Simulation summary

Sn2Sb (P-3m1)
functional: r²SCAN+rVV10
energy of formation: 0.04 eV/atom

Mg2Mn3O8 (R-3m)
functional: HSE06 hybrid DFT
remark: the magnetic order is undecided
net moment: 0.69 μB/atom

CdSc2O4 (Pnma)
functional: an independent-particle absorption spectrum (r²SCAN, shifted to HSE06's gap)
long-wave birefringence by independent particles: 0.106
spread of the onset of absorption between polarisations: 0.33 eV
long-wave refractive index by independent particles: 2.07
electronic permittivity by independent particles: 4.30
birefringence at 589 nm, if that lies below the direct gap: 0.113
refractive index at 589 nm, if that lies below the direct gap: 2.12

Sc3TaO7 (Cm)
functional: r2SCAN meta-GGA
density: 4.94 g/cm³
energy above competing phases: 87 meV/atom
cohesive energy: 7.19 eV/atom

chalcopyrite CuGaTe2 (I-42d)
functional: strained cells' levels (r²SCAN, without spin-orbit coupling)
holes' deformation potential: 2.4 eV

C40 tantalum disilicide, (10-11)-oriented surface
functional: r²SCAN+rVV10
surface energy: 2.26 J/m2

Li2Ca4SbAsO2 (P4/mmm)
functional: r²SCAN+rVV10
density: 3.59 g/cm³
energy above competing phases: 50 meV/atom
cohesive energy: 4.33 eV/atom

Cu3Mn3S8 (R-3m)
functional: Meep, on r²SCAN
wire-grid extinction ratio at 365 nm: 18.3 dB
wire-grid transmittance at 365 nm: 64 %